## polar Pca2₁ phase of ZrO$_2$ with 3.12 cat.% V and N on 1.56% of anion sites, stress-free, one quasi-random Zr31VO63N cell, uniform polarization reversal with oxygen crossing the cation planes, through Pbcm
r²SCAN+rVV10 results
remark: this method missed its lab check; real films switch at far lower fields
intrinsic coercive field from the path's steepest slope (forward): 12.7 MV/cm
intrinsic coercive field from the path's steepest slope (backward): 12.7 MV/cm